{"formula": "clean Ir(111)", "case": "C atom (bonded to 3 H and Al, and to Ir of the surface) of intact adsorbed AlMeCl2, coverage = 0.98/nm2", "xc": "r2SCAN on r2SCAN+rVV10 geometries", "Bader effective charge of carbon in the ground state [e]": -0.41, "Bader atomic charge q(C) in the core-hole final state, hole charge counted [e]": -1.22, "gain in QTAIM electron population of the adsorbate due to the core hole (exaggerates the charge transfer)": 0.68}
{"formula": "hydrogenated amorphous silicon, with 10% H (modelled as H12Si108)", "case": "reaction Si-Si + H2O → Si-OH + H-Si of one molecule with one Si-Si bond, mean over 3 typical bonds", "xc": "PBE0-D3(BJ) on r2SCAN+rVV10 geometries", "remark": "barely checked against measurements; a learned potential made the glass; some cells of the glass have a lower form; probably about 0.2 eV too low, to judge by coupled cluster on molecules; many such bonds gave no path; at some sites a higher saddle may lie on the way", "barrier height ΔE‡ relative to the infinitely separated molecule and glass [eV]": 2.23}
{"formula": "amorphous Si3N4 with 4.3 NH2 and 4.3 NH per nm²", "case": "reaction N-H* + HfCp(NMe2)3 → N-Hf(C5H5)(NMe2)2* + HNMe2 (HfCp(NMe2)3 = (cyclopentadienyl)tris(dimethylamido)hafnium) at a full inhibitor layer of methanesulfonic acid (bound by MeSO3H + NH2* → CH3SO3* + NH3; 3.4 per nm²), less one molecule per cell,, 1.16 nm² cell, gas at 10 Pa", "xc": "transition-state theory on rev-vdW-DF2//r2SCAN+rVV10", "remark": "not checked against measurements; its edge-sharing tetrahedra may be unusually reactive; no saddle was found; one patch of a glass that a learned potential made; the products lie above the transition state; the slab has a lower form; with estimated vibrations", "log10 of the reaction probability at 250 °C": -21.6}
{"formula": "substitutional Ni on one Si site 1.5 Å below the Si-terminated IrSi(011) surface", "case": "cell edges b₀ < a₀ < c₀", "xc": "RPBE on rescaled rev-vdW-DF2 geometries", "remark": "the same calculation in rev-vdW-DF2 missed its lab check on pure metals", "ΔE_subst with ferromagnetic Ni(s) as source and Si(s) as sink [eV]": 2.28, "energy change on moving the impurity to this site from an equivalent site 4.5 Å below the surface [eV]": -0.41}
{"formula": "O2 interstitial in amorphous In-Ga oxide with a cation ratio of In:Ga = 1:5", "case": "at a void-edge site hosting molecular O2 (S = 1) at q = 0, neither O coordinated to a metal, E_F = E_C, O2 gas reference", "xc": "HISS", "remark": "a learned potential made the glass; not checked against measurements, and a related check on crystals missed; without dispersion; one site in one model; includes a lasting rearrangement of the glass", "ΔE_f (charge -2) [eV]": -1.90}
{"formula": "oxygen interstitial (O_i) in a-In-Ga-Zn-O with In:Ga:Zn = 3:1:1", "case": "site that forms a peroxide in charge state 0, with one O bonded to Ga at 2.08 Å and In at 2.11 Å and the other to In at 2.18, 2.24 and 2.43 Å", "xc": "DD-PBE0", "remark": "a learned potential made the glass; not checked against measurements, and a related check on crystals missed; one site in one model", "(-2/0) defect level below the bottom of the conduction band [eV]": 1.29, "(-2/0) defect level above the top of the valence band [eV]": 1.83}
{"formula": "Cu6 adsorbed on single-layer 1T-HfS2", "case": "prior to any reaction with the substrate", "xc": "rev-vdW-DF2", "remark": "the same calculation in r2SCAN+rVV10 missed its lab check; the flat form isn't level", "energy of the heaped or upright form less the flat-lying form [eV]": -0.28}
{"formula": "cyclohexene adsorbed on hydroxylated α-Al2O3(0001), with 15.3 bridging OH per nm²", "case": "adsorbed as the whole molecule, 0.73 per square nanometre", "xc": "HSE06-D3//r2SCAN+rVV10", "remark": "not checked against measurements", "binding energy to the surface (negative if bound) [eV]": -0.65}